- monoclinic PbSnLa4O10 (P2/m), [010] axis strained uniaxially by +3%: HSE calculated band gap 2.61 eV